When ScZn2 in P6/mmm is calculated with r2SCAN, the E_f is -0.41 eV atom⁻¹. We ran r2SCAN+rVV10 on Ca₂InS₂I₃ in #12 and found that its E_f is -1.56 eV atom⁻¹. When Cs₂Zr₃Se₆ in #8 is calculated with r2SCAN+rVV10, the E_f is -1.63 eV atom⁻¹. When Hf₃N₄ in #12 is calculated with r2SCAN, the E_f is -1.88 eV atom⁻¹. We ran r2SCAN on ZnBe₄Se₅ in #119 and found that its E_f is -0.90 eV atom⁻¹. When La₃SiCl₃ in #221 is calculated with r2SCAN+rVV10, the E_f is -1.96 eV atom⁻¹. When SrSnAs in #129 is calculated with r2SCAN, the E_f is -0.89 eV atom⁻¹. We ran r2SCAN on Li₃Cu₂P₂ in #115 and found that its E_f is -0.51 eV atom⁻¹. When B19 VPt is calculated with r2SCAN, the E_f is -0.68 eV atom⁻¹. We ran r2SCAN+rVV10 on Na₂PdPt₂Se₄ in #69 and found that its E_f is -0.58 eV atom⁻¹. We ran r2SCAN+rVV10 on Mg(ClO₂)₂ in #2 and found that its E_f is -0.75 eV atom⁻¹. We ran r2SCAN on Cs₂TlH₂ in #129 and found that its E_f is -0.14 eV atom⁻¹. We ran r2SCAN+rVV10 on Ca7Zn4Ga4 in P-43m and found that its E_f is -0.34 eV atom⁻¹. We ran r2SCAN+rVV10 on Pt5Bi8I3 in C2/m and found that its E_f is -0.30 eV atom⁻¹. We ran r2SCAN on LaLuSc₂O₆ in #31 and found that its E_f is -3.81 eV atom⁻¹. When Li7B2 in P-3m1 is calculated with r2SCAN, the E_f is -0.08 eV atom⁻¹. We ran r2SCAN on KOsCuP₂ in #119 and found that its E_f is -0.36 eV atom⁻¹. When La₃N₂ in #71 is calculated with r2SCAN, the E_f is -1.17 eV atom⁻¹. When AlSn4Ta3O13 in P1 is calculated with r2SCAN, the E_f is -2.46 eV atom⁻¹. When YGeSbO6 in R3 is calculated with HSE06, the E_f is -2.17 eV atom⁻¹. We ran r2SCAN on LaRhIn₅ in #123 and found that its E_f is -0.58 eV atom⁻¹. When NaCaBi in #129 is calculated with HSE06, the E_f is -0.68 eV atom⁻¹. When AgLuS₂ in #156 is calculated with r2SCAN+rVV10, the E_f is -1.50 eV atom⁻¹. When ZrMoP in P-62m is calculated with PBE, the E_f is -1.01 eV atom⁻¹.